r2SCAN+rVV10 gives tetragonal Ti4TaCo3 (space group P4/mmm) a density of states N(E) averaged over approximately E_F ± 0.2 eV of 0.970 states/eV per atom.